DFT results

Crystal & System & Method & Ideal tensile strength [GPa] & Tensile strain at maximum stress [%] \\
\hline
B1 CTi & along: 1 0 0 & DFT (PBEsol) & 37.0 & 20 \\